Computed values

LDA gives a 2D slab of rhombohedral B2CSe [R3m, #160] (2-layer slab) (remark: doubtful) an ionization potential of 4.06 eV.
LDA gives a 2D slab of rhombohedral GaAlO3 [R3m, #160] (thickness 1 layer) (remark: doubtful) an ionization potential of 8.73 eV.